Computed values

Sr2CoVO6 (space group Fm-3m, no. 225) | HSE06 | calculated lowest direct band-gap energy E_dir 2.633 eV
Ge2As2Te5 (space group P-3m1, no. 164), +0.5% uniaxial strain along [0001] | rev-vdW-DF2 | calculated lowest direct band-gap energy E_dir 0.395 eV